Within DFT-LDA, SnPtS4 (C2/m) is found to have a hole effective mass (harmonic mean over directions) of 0.519 m₀. defect chalcopyrite ZnIn2Se4 was studied in DFT (PBEsol), where its hole effective mass (harmonic mean over directions) equals 0.218 m₀. Within DFT (PBEsol), TiSi3O8 (R-3m) (-0.75% biaxial strain in the (11-20) plane) is found to have a hole effective mass (harmonic mean over directions) of 1.481 m₀, an energy relative to the unstrained structure of 1.372 meV/atom and a mean in-plane normal stress in the tension-positive convention of -1.440 GPa. Within r2SCAN meta-GGA, HfWO5 (C2) (+3.6% biaxial strain parallel to (100)) (remark: doubtful) is found to have a hole effective mass (harmonic mean over directions) of 3.226 m₀.